Q: What does r²SCAN give for monoclinic KCNSe(010) surface [#14] (thickness t = 3.7 Å)?
A: The calculated electronic band gap is 4.36 eV.

Q: What does r²SCAN give for orthorhombic yttrium scandium indium nitride Y2ScInN4 [#25]?
A: The lattice parameter along the a axis is 3.352 Å, the unit-cell edge length b is 4.794 Å and the c-axis length is 6.646 Å.

Q: What does r²SCAN give for cubic manganese cobalt silicide Mn3CoSi [#198]?
A: The net magnetic moment μ is 2.40 Bohr magnetons per atom.

Q: What does PET-OMAD-S (machine-learned potential) give for tungsten incorporated on the hafnium sublattice (W_Hf) in trigonal hafnium molybdenum germanide HfMoGe [#157] (site fraction 1/9)?
A: The substitution energy is 1.58 eV.